Simulation summary

r2SCAN meta-GGA run on BeSiO3 (Cc), no spin finished: D_calc = 2.39 g/cm3, cohesive energy per atom = 6.30 eV per atom